Simulation summary

According to DFT-r2SCAN, LaAu (Pnma) has a Debye temperature from elastic constants of 149.4 K. At the r²SCAN+D3(BJ) level, Y2TaN3O (Immm) (at 5 GPa) shows a calculated minimum direct band gap of 0.504 eV. According to DFT-PBEsol, Na2SiMoN4 (I-4) (+4.5% biaxial strain in the (001) plane) has a cell volume per atom of 14.1 Å^3/atom. At the DFT-PBEsol level, BaRh$_{3}$Ni$_{2}$ (P6/mmm) shows a unit cell dimension a of 5.345 Å, a unit-cell parameter c of 3.959 Å, a density ρ of 9.550 g/cc and a mean nearest-neighbour (NN) spacing of 2.606 Å. According to HISS, Co$_{7}$Ni$_{5}$ (Pmm2) (uniaxially strained by +3% along [001]) (remark: doubtful) has a cell volume per atom of 12.0 Å^3/atom. At the MVS level, TaW$_{3}$Se$_{8}$ (P$\bar{6}$m2) (uniaxially strained by -1% along [11$\bar{2}$0]) shows a DOS within ~0.4 eV of E$_{F}$ of 0.182 states/eV per atom. According to B1WC, Se$_{3}$S (C2) (ordered, space group C2, 0% unlike pairs) has a calculated energy gap of 2.54 eV. According to DFT-r2SCAN, Ti$_{2}$NbCo$_{6}$Ni$_{3}$ (R3m) has a density ρ of 8.701 g/cc, a mean nearest-neighbour (NN) spacing of 2.443 Å, a unit cell dimension a of 5.075 Å, a unit-cell parameter c of 18.44 Å and an average nearest-neighbor distance at the 12-coordinate Nb site of 2.553 Å.